orthorhombic IrSi (Pnma, #62), vacancy-mediated Ru diffusion, on Ir's site, paired with a vacancy of Ir, axes b < a < c, rich limits set by the pure elements or spontaneous vacancies, ignoring other compounds by optB86b-vdW on r2SCAN geometries (remark: the same calculation in r2SCAN missed its lab check; an upper bound; diffusion in real samples may be far faster) → Q with thermal equilibrium vacancies (Ir-rich limit) 4.20 eV, Q with thermal equilibrium vacancies (Si-rich limit) 2.91 eV
SiBr$_3$N(CH$_3$)$_2$ on the Si/Ti-terminated C54 TiSi$_2$(131) surface (a < b < c setting) by rev-vdW-DF2 (remark: some starts fell apart, so it may be short-lived) → ΔE$_{ZPE}$ upon adsorption 0.01 eV, adsorbate net charge from Bader charge analysis -0.13 e, adsorption-induced work function change at a coverage of one adsorbate per 1.11 nm² -0.59 eV, highest unscaled harmonic adsorbate frequency ω$_{max}$ 3031 cm-1
indium gallium oxide (amorphous, 3 In per 1 Ga), O atom (bonded to 3 In and 1 Ga; 2.27 Å from the defect) at interstitial H (charge -1; as a hydroxyl; nearest metals In at 2.4 Å, Ga at 2.6 Å, In at 2.6 Å, In at 2.7 Å and In at 2.8 Å) by DFT-r2SCAN (remark: such values missed their lab check; a learned potential made the glass; it may ionize in a larger cell; metals trap two of the electrons, and in HSE06 such forms are almost never as stable as charge +1) → nuclear quadrupole coupling constant C_Q of ¹⁷O -3.09 MHz, quadrupolar asymmetry 0.43
non-crystalline In–Ga–Zn oxide with [In]:[Ga]:[Zn] = 1:3:2, O atom (bonded to 1 In, 1 Ga and 1 Zn; 3.04 Å from the defect) at an O vacancy (charge +2; the missing O was bonded to 2 In, 1 Ga and 1 Zn; nearest metals Zn at 2.2 Å, In at 2.3 Å, In at 2.3 Å, Ga at 2.9 Å and Ga at 3.2 Å) by DFT-r2SCAN (remark: such values missed their lab check; a learned potential made the glass) → nuclear quadrupole coupling constant C_Q of ¹⁷O 3.84 MHz, quadrupolar asymmetry 0.40
ferroelectric orthorhombic HfO$_2$, Y–Zr complex (YHf–ZrHf), charge +1, spin 1, about C1 symmetry, nucleus: O with 2 Hf at 2.10 to 2.14 Å, 1 O at 2.31 Å and 1 Y at 2.37 Å, 4.39 Å from the atom with the most spin by r2SCAN on HSE06 geometries (remark: the electron may be partly the host's own; in a test radical the isotropic part was over 25% off the all-electron value) → isotropic ¹⁷O HFCC -38.3 MHz, anisotropic ¹⁷O hyperfine coupling constant b (A∥ = a + 2b) -40.5 MHz
extra Y atom in OSG (SiCOH) with a methyl group on every Si, charge +2, Fermi level at mid-gap, mean over cells' lowest sites by PBEsol on r2SCAN geometries (remark: not checked against measurements; the glass is a bond-switching model) → solution energy with bulk yttrium as the reference state 1.36 eV, solution energy with a gas-phase Y atom as reference -3.25 eV
aqueous half-reaction [TiOF4]²⁻ + H2O + H⁺ + e⁻ ⇌ [TiF4(OH)(H2O)]²⁻ by r2SCAN-D4/SMD//B3LYP-D4 with no outer waters (remark: the same calculation in ωB97M-V/SMD missed its lab check; the method's mean absolute error on like measurements is 0.26 V) → standard reduction potential vs. SHE -1.28 V
amorphous InGaZnO$_4$ with a surface OH density of 6.9 nm⁻², band of the symmetric Mo-O stretch of O bonded to Mo (one mode per cell) at the reacting site before the step O-MoO2Cl* + H2O → O-MoO2(OH)* + HCl (earlier: MoO2Cl2 binds at O-H and loses Cl as HCl), 1.2 nm² cell by DFT-PBEsol (remark: such values missed their lab check in r2SCAN+rVV10; one small patch, and a learned potential made the glass) → harmonic vibrational wavenumber ν̃ 968 cm-1
polar Pca2₁ HfO$_2$ with cation-site fractions of 6.25% Y and 6.25% V, stress-free, one quasi-random Hf28Y2V2O64 cell, single domain, axis 1 the long one and 3 along the polarization as counted from fluorite by DFT-r2SCAN (remark: not checked against measurements) → elastic tensor component C$_{11}$ 243 GPa, elastic tensor component C$_{22}$ 359 GPa, elastic tensor component C$_{33}$ 377 GPa, elastic tensor component C$_{23}$ 118 GPa, elastic tensor component C$_{13}$ 69 GPa, elastic tensor component C$_{12}$ 86 GPa
protolytic ligand substitution of Co(CH$_2$CHCH$_2$)(CO)$_3$(g) with CH$_3$CH(CH$_3$)OH(g) that produces Co(CH$_3$CH(CH$_3$)O)(CO)$_3$(g) and releases CH$_3$CHCH$_2$(g) by transition-state theory with Eckart tunneling on PW6B95-D3(BJ)//ωB97X-D3(BJ) (remark: the same calculation in ωB97M-V missed its lab check on rates; needs a change of spin, so may be far slower; another path, which needs no crossing of spins, may set the rate) → log10(k$_∞$/cm³ molecule⁻¹ s⁻¹) at 100 °C on the triplet surface -27.5, log10(k$_∞$/cm³ molecule⁻¹ s⁻¹) at 200 °C on the triplet surface -24.6, log10(k$_∞$/cm³ molecule⁻¹ s⁻¹) at 300 °C on the triplet surface -22.8, log10(k$_∞$/cm³ molecule⁻¹ s⁻¹) at 400 °C on the triplet surface -21.4
MoCl5 adsorbed on bare β-Si3N4(0001), coverage 0.67 per nm², intact by r2SCAN+rVV10 (remark: partly dissociated, with a bond stretched by over 18%; the gap nearly closes, so it's sensitive to the cell and method; the surface is metastable, as it has a lower form; at best metastable, as a reacted form is lower in r2SCAN+rVV10) → shortest adsorbate–surface Cl–Si distance 2.17 angstrom, shortest adsorbate–surface Mo–N distance 1.95 angstrom, shortest adsorbate–surface Cl–N distance 1.74 angstrom, largest adsorption-induced change in Mo-Cl bond length 0.497 angstrom
reaction Ru(CH3)Cp(CO)2* → RuCp(CO)2* + CH3* on Ru(0001) precovered with 6.3 CH3 per nm², 1.59 nm² cell by rev-vdW-DF2 (remark: this method missed its lab check on clean surfaces' barriers; the layer rearranges into a higher form than its reference, and a lower one may exist; the search may have missed a lower arrangement of the layer) → forward barrier E$_a$,fwd, referenced to the adsorbed reactant 0.80 eV, transition-state destabilisation relative to the clean surface, both energies referenced to the gas (positive = less stable) 1.98 eV
indium zinc oxide (amorphous, 1 In per 3 Zn), Zn atom (bonded to 5 O; 3.10 Å from the defect) at an O vacancy holding one H (charge -1; as H on metal; the missing O was bonded to 1 In and 3 Zn; nearest metals Zn at 1.9 Å, Zn at 2.0 Å, Zn at 2.1 Å, In at 2.2 Å and Zn at 3.1 Å) by DFT-r2SCAN (remark: such values missed their lab check; a learned potential made the glass; it may ionize in a larger cell; metals trap two of the electrons, and in HSE06 such forms are almost never as stable as charge +1) → ⁶⁷Zn quadrupole coupling constant (C_Q) -28.6 MHz, quadrupolar asymmetry 0.76
RuTi (Pm-3m), Ge migration by the vacancy mechanism, on Ru's site, paired with a vacancy of Ru by DFT-r2SCAN (remark: not checked against measurements) → impurity–vacancy binding energy (positive if attractive) 0.33 eV
bulk GaF$_3$ crystal (R-3c), etch reaction GaF3(s) + iPrOH(g) → GaF2(OiPr)(g) + HF(g) by r2SCAN+rVV10 → overall reaction energy per atom removed 3.04 eV
monoclinic Ga$_2$O$_3$, substitutional K on the Ga site (KGa), octahedral Ga site, charge -2, no free-carrier scattering, 1e20 defects/cm³, averaged over directions by HSE06 (partly with r2SCAN force constants) + T-matrix and Boltzmann transport (remark: the same calculation in r2SCAN missed its lab check on dopants that give free carriers; the defect's scattering is probably a little low) → lattice thermal conductivity κ$_L$ at 200 K 19.8 W m-1 K-1, lattice thermal conductivity κ$_L$ at 400 K 9.96 W m-1 K-1, lattice thermal conductivity κ$_L$ at 600 K 6.82 W m-1 K-1
non-crystalline In–Ga–Zn oxide with [In]:[Ga]:[Zn] = 4:1:1, In atom (neighbours O at 2.13, 2.14, 2.14 and 2.15 Å; H at 1.85 Å; nearest metal In at 3.28 Å; 1.85 Å from the defect) at interstitial H (charge -1; as H on metal; nearest metals In at 1.8 Å, In at 2.1 Å, Zn at 3.0 Å, In at 3.1 Å and In at 3.4 Å) by LAK ΔSCF on r2SCAN geometries (remark: not checked against measurements; a learned potential made the glass; usually not the lowest form at this charge; without the cell's charged background, about 0.2 eV higher per unit of positive charge) → indium 3d core-level binding energy minus its mean value in the film without defects -0.06 eV
non-crystalline In–Ga–Zn oxide with [In]:[Ga]:[Zn] = 1:2:1, O atom (bonded to 2 In and 1 Zn at 1.97 to 2.12 Å), defect-free, quenched sample 7 by HSE06 on r2SCAN geometries (remark: such values missed their lab check; a learned potential made the glass) → nuclear quadrupole coupling constant C_Q of ¹⁷O -3.95 MHz
CH$_3$N(C)CH$_2$CH(CH$_3$)O(a) → CH$_3$N(C)CH$_2$C(CH$_3$)O(a) + H(a) on the Ni(111) facet by rev-vdW-DF2 → stretched C-H bond length in the TS geometry (bond breaking) 1.59 angstrom, imaginary frequency of the transition state (magnitude, rigid slab) 923 cm-1, total net Bader charge of the adsorbed species in the TS geometry -0.71 e, ZPVE correction to the forward barrier height -0.21 eV
reaction Ir(MeCp)(chd)* → Ir(MeCp)* + chd* on Ir(211) precovered with 7.7 NH per nm², 1.82 nm² cell, chd: 1,3-cyclohexadiene by harmonic transition-state theory on RPBE//rev-vdW-DF2 (remark: an adsorbate's ring lies on the surface, and has nearly left its metal; the barrier may be far too high, as the path may not begin at the reactant's lowest pose; a lower path may have been missed; DFT didn't follow the whole path; may be too fast, as any rise to the separated fragments isn't counted; the reactant is unbound in this method, so this means little) → lg(k$_{fwd}$/s⁻¹) at 200 °C -4.8, lg(k$_{fwd}$/s⁻¹) at 300 °C -1.5, lg(k$_{fwd}$/s⁻¹) at 400 °C 0.9
heterostructure of monolayer ZrS$_2$ on polar monolayer CuBiP$_2$S$_6$, √3×√3 on 1×1 cells, rotated by 30°, the polar layer strained to fit, the polar layer's dipole away from ZrS2, which lies on its side without the Cu by HSE06 on r2SCAN+rVV10 geometries (remark: not checked against measurements) → valence band maximum relative to the vacuum above (at 0.47 of the way from Γ to M in the supercell's folded zone) -6.859 eV, contribution of layer 1 from the bottom to the valence band maximum 96 %, contribution of layer 2 from the bottom to the valence band maximum 4 %, CBM at supercell M, relative to the vacuum level on the upper side -5.097 eV, fraction of the CBM state localized on layer 1 from the bottom 1 %, fraction of the CBM state localized on layer 2 from the bottom 99 %
gallium zinc oxide (amorphous, 1 Ga per 2 Zn), O atom (bonded to 1 Ga and 2 Zn; 3.77 Å from the defect) at an O vacancy holding one H (charge +1; as H on metal; the missing O was bonded to 1 Ga and 3 Zn; nearest metals Zn at 1.7 Å, Zn at 2.3 Å, Zn at 2.5 Å, Zn at 2.6 Å and Ga at 3.3 Å) by DFT-r2SCAN (remark: such values missed their lab check; a learned potential made the glass; includes a lasting rearrangement of the glass) → nuclear quadrupole coupling constant C_Q of ¹⁷O 4.61 MHz, quadrupolar asymmetry 0.47
hexagonal La2O3 (P-3m1), N on O's site, net spin 0 μB at charge +1 and 1 μB at charge 0, in a metastable form at charge 0 by DFT-HSE06 (remark: one charge is never the lowest (negative U); such barriers missed their lab check, and real ones can be far lower) → classical electron trapping barrier from configuration-coordinate potential energy curves, defect charge +1 before capture 0.01 eV, ΔE$_b$ for e⁻ capture (Marcus), initial charge state +1 0.01 eV
gas-phase TiHF$_3$···BH$_3$ adduct formed prior to ligand exchange to TiH$_2$F$_2$ and BH$_2$F, singlet by ωB97M-V//ωB97X-D3(BJ) (remark: not checked against measurements) → 298 K enthalpy referenced to the isolated reactants -159.7 kJ/mol
the gas-phase insertion Si(CH3)4 + SiHCl → CH3SiHClSi(CH3)2CH3 by ωB97X-D3(BJ) → silicon–carbon distance across the broken bond in the product 3.53 angstrom, MBO(Si···C) for the cleaved bond in the product 0.00, Si-Si distance (new bond in the product) 2.33 Å, Si-Si Mayer bond order (new bond in the product) 0.90, interatomic distance R(Si-C) of the newly created bond in the product 1.87 angstrom, MBO of the newly formed Si–C bond in the product 1.13
CH$_3$Br on the Mo/Si-terminated (110) surface of tetragonal MoSi$_2$ by rev-vdW-DF2 → ΔE$_{ZPE}$ upon adsorption 0.02 eV, adsorbate net charge from Bader charge analysis 0.00 e, adsorption-induced work function change at a coverage of one adsorbate per 1.25 nm² -0.54 eV, highest unscaled harmonic adsorbate frequency ω$_{max}$ 3102 cm-1
hydroxylated α-Al$_2$O$_3$(0001) surface with 15.3 bridging OH groups per nm², gain peak (mostly the O-H stretch of hydrogen-bonded OH bonded to two Al and Ru; the higher in wavenumber of 2 such) in the infrared difference spectrum (after less before, reacting groups only, field normal to the surface, 20 cm-1 line width) of the step O-H* + RuCp2 → O-Ru(C5H5)* + CpH, 1.4 nm² cell by r2SCAN+rVV10 (remark: such values missed their lab check in r2SCAN+rVV10; the product may have lower forms) → harmonic vibrational wavenumber ν̃ 3644 cm-1
O_i in a-In$_2$O$_3$, at a site where it rests at charge 0 as a peroxide ion, with O bonded to In at 2.16 Å, In at 2.22 Å, and O bonded to In at 2.11 Å, In at 2.33 Å, In at 2.53 Å, Fermi level at the conduction band minimum, against ½O2 by DFT-HSE06 (remark: a learned potential made the glass; not checked against measurements, and a related check on crystals missed; one site in one model) → charged-state formation energy (q = -2) -0.53 eV
rutile GeO$_2$ (P4$_2$/mnm, #136), substitutional Tc on the Ge site (TcGe), net spin 1 μB at charge +2 and 2 μB at charge +1 by HISS (remark: this method missed its lab check) → transition level ε(2+/+) measured from the VBM 0.73 eV, transition level ε(2+/+) measured down from the CBM 4.31 eV
α-quartz SiO$_2$ (P3$_2$21, #154), C–Li complex (C$_{O}$–Li$_{i}$), net spin 2 μB at charge +1 and 1 μB at charge 0, in a metastable form at charge +1 by HISS + one-dimensional multiphonon theory with HSE06 coupling (remark: the pair isn't bound at some charges; depends on where the coupling is taken; such values missed their lab check badly, and real capture can be far faster) → σ$_p$ (direct multiphonon, 300 K, q = 0) 3.2e-16 cm²
the gas-phase dissociation IrCp(vtms)(CO)⁻ → IrCp(vtms)⁻ (rearranged) + CO, vtms: vinyltrimethylsilane by ωB97M-V//ωB97X-D3(BJ) (remark: not checked against measurements; far from the other functionals; the ion is at best metastable; a dipole-bound anion wouldn't show in this basis) → ΔE of dissociation at 0 K 1.08 eV
rhombohedral LaAlO$_3$ (R-3c, #167), substitutional Ti on the Al site (TiAl), in its lowest form at each charge by DFT-r2SCAN (remark: rough, as the host's stress is far from linear; not checked against measurements) → defect relaxation volume in charge state +1 at E$_F$ = E$_{VBM}$ 5.7 Å^3, relaxation volume in charge state +1 with the Fermi level at the conduction band minimum 4.7 Å^3, linear strain dependence of the formation energy under in-plane biaxial tension on (001), defect charge +1, Fermi level pinned at the valence band edge -118 meV/%, formation energy change per unit tensile strain under [100] uniaxial stress, q = +1, E$_F$ at the valence band maximum -26 meV/%